Calculated properties

Crystal  Space group  Case  Theory  Minimum optical phonon frequency ω_min at the Γ point (imaginary modes negative) [1/cm]
V5Pd  Cmmm  -2.25% uniaxial strain along [001]  HSE06  147.2